r2SCAN+rVV10 predicts that amorphous Si0.71H0.29 (ρ = 2.209 g/cm³) (remark: a learned potential made the glass) has a mean coordination of 4.002.
r2SCAN+rVV10 gives NbPd3(001) on top of ZnGa2O4(100) (remark: this method failed a lab check: work of separation) a work of separation of 2.85 J/m².
r2SCAN+rVV10 gives cristobalite-like GeSe2 [I-42d, No. 122] a rms displacement at 298 K (Ge, c) of 0.102 Å, a rms displacement at 298 K (Ge, perpendicular to c) of 0.109 Å, a rms displacement at 298 K (Se, c) of 0.131 Å and a rms displacement at 298 K (Se, perpendicular to c) of 0.119 Å.
r2SCAN+rVV10 with HSE06 band edges gives Ge2ON2(110) grown on Bi2Te3(0001) a valence offset (film less substrate) of -1.22 eV and a conduction offset (film less substrate) of 3.14 eV.
r2SCAN+SOC predicts that rhombohedral Fe2Co2Al [R-3m, No. 166] has a magnetic anisotropy energy of 0.068 meV per magnetic atom.
DFT-r2SCAN gives tetragonal Ti2AuSn [P4/mmm, No. 123] a quadrupole coupling size (Au) of 380 MHz and a highest NQR line (Au) of 190 MHz.
r2SCAN+U gives trigonal AgNiIrF6 [P-31c, No. 163] a field gradient Vzz (Ir) of -3.50 ×10²¹ V/m², a field gradient's asymmetry (Ir) of 0.00, a quadrupole coupling size (Ir) of 69.0 MHz and a highest NQR line (Ir) of 34.5 MHz.
DFT-r2SCAN predicts that Tm/GaN(10-10) has an interface energy of -2.45 J/m².